Calculated properties

Q: What does BEEF-vdW on rescaled rev-vdW-DF2 geometries give for Cl_Si in NiSi₂(111) (Si termination, depth 3.0 Å) (remark: the same calculation in rev-vdW-DF2 missed its lab check on pure metals)?
A: The energy to replace one silicon atom with chlorine, referred to gaseous HCl less half a molecule of H₂ and to solid silicon is 3.00 eV and the segregation energy E_seg with respect to the same type of site at a depth of 4.6 Å (negative if this site is favoured) is -0.13 eV.

Task: estimate the ωB97M-V//ωB97X-D3(BJ) result for the gas-phase dissociation SiMe3(nBu)⁺ → SiMe3 + nBu⁺ (rearranged) (remark: not checked against measurements).
Answer: D(0 K) 2.11 eV

Q: What does LAK on r²SCAN geometries give for an In atom (neighbours O at 2.12, 2.12, 2.25, 2.27, 2.30 and 2.31 Å; nearest metal Zn at 3.10 Å; 5.13 Å from the defect) at an O vacancy (charge +1; the missing O was bonded to 1 In, 1 Ga and 1 Zn; nearest metals Ga at 2.0 Å, Zn at 2.2 Å, In at 2.3 Å, In at 2.9 Å and Zn at 3.2 Å) in amorphous phase of In-Ga-Zn-O with 2:1:3 cation stoichiometry (remark: not checked against measurements; a learned potential made the glass; the isotropic part lacks core polarization; this form is never the stable one in HSE06)?
A: The ¹¹⁵In Fermi contact hyperfine coupling is 104 MHz, the A_min(¹¹⁵In) (hyperfine principal value of smallest magnitude) is 101 MHz, the principal value of A(¹¹⁵In) with the second-largest magnitude is 101 MHz and the ¹¹⁵In A-tensor principal value (largest by absolute value) is 108 MHz.

Q: What does rev-vdW-DF2 give for CCHCHCHCC* on Al/Sc-terminated Al₃Sc(111)?
A: The minimum adsorbate–surface C–Al distance is 2.06 Å, the minimum adsorbate–surface C–Sc distance is 2.11 Å, the longest intra-adsorbate C-C bond length is 1.42 Å and the maximum C-H bond length within the adsorbate is 1.10 Å.

Task: estimate the r2SCAN meta-GGA result for NbPtSi in Pnma (at the r2SCAN equilibrium geometry, lattice constants ordered b < a < c).
Answer: specific Sharvin conductance, (001) plane 0.413 ×10¹⁵ S/m², specific Sharvin conductance, (100) plane 0.329 ×10¹⁵ S/m², specific Sharvin conductance, (010) plane 0.418 ×10¹⁵ S/m², specific Sharvin conductance, (110) plane 0.389 ×10¹⁵ S/m², specific Sharvin conductance, (101) plane 0.370 ×10¹⁵ S/m² and specific Sharvin conductance, (011) plane 0.398 ×10¹⁵ S/m²

Q: What does DD-PBE0 give for V_O in a-In-Ga-Zn-O (In:Ga:Zn = 4:1:1) (remark: a learned potential made the glass; not checked against measurements)?
A: The σEm,LR over samples, from the deepest site, q = +2 is 0.25 eV.

Task: estimate the B2GP-PLYP-D3(BJ)//ωB97X-D3(BJ) result for the gas-phase dissociative ionization e⁻ + AlMe3(SMe2) → AlMe2(SMe2) + CH3⁺ + 2 e⁻ (remark: not checked against measurements).
Answer: thermochemical threshold at 0 K 13.32 eV

Task: estimate the HSE06-D3(BJ)//r²SCAN+rVV10 with a ωB97M-V cluster correction result for the reaction N-SiH2I* + NH2 → N-SiHI* + NH3 (hydrogen abstraction by a radical; following N-H* + SiH2I2 → N-SiH2I* + HI; the grafted Si is bonded to one NH of the surface) on β-Si₃N₄(0001) slab with 6.0 NH₂ and 6.0 NH surface sites per nm² (cell area 1.50 nm²) (remark: not checked against measurements; no other adsorption site was searched).
Answer: reactant adsorption energy (negative if bound) -0.22 eV

Q: What does r²SCAN+rVV10 give for N2O adsorbed on hydroxylated anatase TiO2(001), with 4.7 terminal OH per nm² (coverage 0.78 per nm², intact) (remark: not checked against measurements; the real surface's reconstruction is left out)?
A: The binding energy to the surface (negative if bound) is -0.37 eV.

Task: estimate the HSE06 hybrid DFT result for a vacant Ti site in tetragonal SrTiO₃ in I4/mcm (q = -1, S = 1/2, approximately C1 symmetry) (remark: this charge is never the stable one; the state is in doubt; some of the distortion may be the host's own).
Answer: net unpaired spin on all oxygen atoms combined 1.00 electrons, net unpaired spin on all strontium atoms combined 0.00 electrons and net unpaired spin on all titanium atoms combined 0.00 electrons

Q: What does DFT (PBEsol) give for RP-structured Sr₄Hf₃O₁₀ (relaxed to zero stress) (remark: not checked against measurements; the Ruddlesden-Popper cell can't hold tilts that may lower it)?
A: The energy relative to 3 perovskite SrHfO3 + 1 rock-salt SrO is 67.5 meV per formula unit.

Task: estimate the a collision-limit estimate on ωB97M(2)//PBE0-D3(BJ) result for the gas-phase reaction BiCl2(OMe) → BiCl2 + OMe (remark: not checked against measurements).
Answer: upper-bound log10 k(p→∞) at 200 °C, with k in s⁻¹ -10.2, upper-bound log10 k(p→∞) at 300 °C, with k in s⁻¹ -5.2 and upper-bound log10 k(p→∞) at 400 °C, with k in s⁻¹ -1.6

Task: estimate the r²SCAN+rVV10//rev-vdW-DF2 result for adsorbed CHCH(C)O on Rh(211) (remark: the same calculation in rev-vdW-DF2 missed its lab check; the slab's lower magnetic state isn't used).
Answer: formation energy relative to CH₄(g), H₂O(g) and H₂(g) 4.08 eV

Q: What does r²SCAN+rVV10 give for the reaction SnCl2(g) → SnCl2* (addition to dangling bonds; the Sn atom bridges the two sites) at two bonded surface atoms (bare Si and bare Si) on hydrogen-passivated silicon (110) surface outside the reaction site (1.25 nm² supercell) (remark: this method missed its lab check on barriers; a barrierless path may exist; a lower path may exist)?
A: The activation energy with respect to the adsorbed reactant is 0.19 eV, the ETS − E(separated reactants) is -0.89 eV and the reverse barrier is 0.40 eV.

Q: What does ωB97M-V//r²SCAN+rVV10 give for the reaction Ru(tmm)(CO)3 → Ru(tmm)(CO)2* + CO (Ru(tmm)(CO)3 = tricarbonyl(trimethylenemethane)ruthenium) at a full inhibitor layer of benzoic acid (bound by PhCOOH + OH* → C7H5O2* + H2O; 0.7 per nm²) on methyl-functionalized amorphous SiO₂ (model of SiOCH) with 2.8 Si-CH₃/nm² and 1.4 OH/nm² (surface cell area 1.45 nm²) (remark: not checked against measurements; one patch of a glass that a learned potential made; the slab may have a lower form)?
A: The energy of the transition state with respect to the separated reactants is 0.90 eV, the energy barrier with respect to the adsorbed state is 1.55 eV, the ΔETS = ETS(with inhibitor) − ETS(without inhibitor), best site on each surface is -0.22 eV, the ΔE, separated reactants → adsorbed products is 0.39 eV and the E(separated products) − E(separated reactants) is 0.74 eV.

Q: What does scalar-relativistic MP2 give for an isolated system of one neutral magnesium atom and one neutral cobalt atom (lowest electronic state found, relative to the separated-atom limit) (remark: not checked against measurements; far from CCSD(T), as second order isn't enough)?
A: The energy relative to the separated atoms at R = 1.3 Å is 12.84 eV, the energy relative to the separated atoms at R = 1.4 Å is 8.317 eV and the energy relative to the separated atoms at R = 1.8 Å is 0.381 eV.

Task: estimate the scalar-relativistic LDA result for an isolated system of one neutral niobium atom and one neutral tungsten atom (lowest electronic state found, relative to the separated-atom limit) (remark: not checked against measurements; lacks spin-orbit coupling, which matters here).
Answer: energy relative to the separated atoms at R = 1.8 Å -5.210 eV and energy relative to the separated atoms at R = 2 Å -6.784 eV

Q: What does r²SCAN+rVV10 give for EtSH adsorbed on bare cubic TaN(100), distorted (undissociated, 0.65 molecules/nm²) (remark: the thin slab distorts; the surface is metastable, as it has a lower form)?
A: The shortest S-Ta bond length between adsorbate and surface is 2.62 Å and the largest change in S-H bond length on adsorption is 0.014 Å.

Q: What does r²SCAN+rVV10//rev-vdW-DF2 give for the reaction WO(OH)* → WO* + OH* on W(110) (remark: the same calculation in rev-vdW-DF2 missed its lab check)?
A: The Ea from the adsorbed reactant is 1.20 eV.

Task: estimate the HSE06 hybrid DFT result for an O atom (bonded to 2 Hf at 1.97 to 2.64 Å and 1 Zr at 2.03 Å; 2.7 Å from the defect's centre; 3.1 Å into the orthorhombic Hf0.5Zr0.5O2 from the interface) at an O vacancy (charge 0; 5.7 Å into the orthorhombic Hf0.5Zr0.5O2 from the interface) in a stack of o-phase Hf₀.₅Zr₀.₅O₂(100) on an amorphous SiO₂ layer (remark: one small model of the interface; the alloy is an ordered stand-in).
Answer: q_O (IAO, ground state) -0.76 e

Task: estimate the B3LYP-D4/C-PCM with 12 explicit outer waters result for the aqueous species Ru(C₆H₁₅NO₃)(H₂O)₃³⁺ (octahedral, doublet, ligand bound by 2 alcohol OH and 1 amine N, protonated at alcohol O and coordinated alcohol O ×2; ligand, in any protonation state: triethanolamine).
Answer: mean bond length from Ru to the ligand's alcohol OH 2.002 Å, mean length of the Ru–N bonds to the ligand's amine donors 2.140 Å, mean Ru–O(water) bond distance 2.079 Å, nHB donated to outer-shell waters 7 and number of hydrogen bonds accepted from outer-sphere water molecules 1

Q: What does RPBE-D3//r²SCAN+rVV10 give for atomic Cl adsorbed on bare α-MoO₃(010) (surface coverage 0.77 /nm²) (remark: not checked against measurements)?
A: The binding energy to the surface (negative if bound) is -0.14 eV and the adsorption energy with respect to 1/2 Cl₂(g) is 1.16 eV.

Q: What does r²SCAN-D4/SMD//B3LYP-D4 give for Zr–N bond cleavage in Zr(OH)₃-NHZr(OH)₃ (a cluster model of an oxidized zirconium nitride surface) by HCl in aqueous solution (reactants plus 3 explicit H2O, preformed etchant complex conc. 1 M, incoming group attaches to the metal first) (remark: this method missed its lab check; rough, as its top isn't a saddle; the metal has fewer neighbors than in many solids, so may react far more easily than its film; the metal may hold too few waters; ωB97M-V's barriers on metals are below measured ones; forms with a further bridge, which can be much lower, were left out)?
A: The activation free energy at 25 °C (largest rise from the reactants or any earlier minimum) is 60.1 kJ mol⁻¹ and the log10(k_Eyring/s⁻¹) per bond at 25 °C with 1 mol/L pre-associated etchant is 2.3.

Q: What does PBEsol on rescaled r²SCAN geometries give for a freestanding 0.85-nm-diameter nanowire oriented along the [100] direction of TiAl in P4/mmm (indices of the four-atom cell, 14 atoms per repeat, as Al7Ti7) (remark: not checked against measurements)?
A: The formation energy per atom relative to the parent bulk crystal at 0 K is 1.096 eV per atom and the energy relative to bulk, normalised to the nominal surface area (T = 0 K) is 2.35 J/m^2.